Simulation summary

LDA run on monolayer of In2SSe2 adopting the α-In2Se3 structure, layer sequence Se–In–S–In–Se from top to bottom, uniform polarization reversal at fixed lattice (remark: not checked against measurements) finished: polarisation reversal barrier = 54.17 meV per 5-atom cell